DFT results

Formula; Space group; Functional; Result
Na3PSe3S; #161; DFT (r2SCAN); formation energy from the elements -0.95 eV per atom
BaPd2Au3; #191; DFT (r2SCAN); "optical absorption per unit volume of a small spherical particle in water between 400 and 700 nm 19 μm²/μm³; optical absorption per unit volume of a small spherical particle in water between 700 and 1350 nm 6.8 μm²/μm³"
Na2PbBr4; #65; r2SCAN+rVV10 shifted to the HSE06 gap; "refractive index na at 589 nm 2.00; n (E ∥ b, λ = 589 nm) 2.00; RI at 589 nm (along c) 2.02"
CaSc2In9; #123; DFT (r2SCAN); "Ca 3d partial density of states at the Fermi level per eV per Ca atom 0.41; Sc 3d partial density of states at the Fermi level per eV per Sc atom 0.79; In 5s partial density of states at the Fermi level per eV per In atom 0.12; In 5p partial density of states at the Fermi level per eV per In atom 0.28"
C18H10F2N2O4; #14; r2SCAN+rVV10; "average Bader volume per C atom 8.9 Å3; average Bader volume per H atom 5.1 Å3; average Bader volume per O atom 16.8 Å3; average Bader volume per N atom 13.8 Å3; average Bader volume per F atom 15.3 Å3"
HfTiBiAs; #187; DFT (r2SCAN); formation energy from the elements -0.70 eV per atom
Ti10VBi5; #97; DFT (r2SCAN); maximum sphere-projected spin moment 1.51 μ_B
YMnRuSi2; #119; DFT (r2SCAN); "interband contribution to ε2 at 3 eV 13; interband contribution to ε2 at 5 eV 7.2"
NiPdAuIn; #216; DFT (r2SCAN); "bare intraband plasma frequency ħω_p 6.60 eV; plasmonic figure of merit −ε′/ε″ at 633 nm 0.38; αs (opaque sample) 35 %; T_lum (film thickness 10 nm) 29 %; average interband ε₂ between 800 and 2500 nm 15"
Ca2Co2Rh3B4; #69; DFT (r2SCAN); "avg. Bader charge (Ca) 1.40 e; avg. Bader charge (Co) -0.16 e; avg. Bader charge (Rh) -0.44 e; avg. Bader charge (B) -0.30 e"
Ba3GaAs3; #62; r2SCAN+SOC; "SOC-induced valence-band spin splitting 0.00 meV; k-linear spin-splitting coefficient of the valence band 0.00 eV Å; spin-orbit-induced spin splitting in the conduction band 0.00 meV; spin-splitting parameter α of the conduction band 0.00 eV Å"
Al9CrO12(BO3)2; #1; r2SCAN+U; total magnetic moment per atom 0.10 μB per atom